According to r²SCAN+U, monoclinic PbCo<sub>3</sub>(P<sub>2</sub>O<sub>7</sub>)<sub>2</sub> (space group P2<sub>1</sub>/c, No. 14) has an elastic constant (C44) of 46.3 GPa, an elastic constant (C55) of 50.6 GPa, an elastic constant (C66) of 49.8 GPa, an elastic constant (C15) of -6.3 GPa, an elastic constant (C25) of 11.0 GPa and an elastic constant (C35) of 6.1 GPa.
According to r²SCAN+rVV10, triclinic ZrSe<sub>2</sub>Br<sub>2</sub> (space group P-1, No. 2) has an energy above hull of 0.0 meV/atom, a cohesive energy of 4.17 eV/atom and a density of 4.87 g/cm³.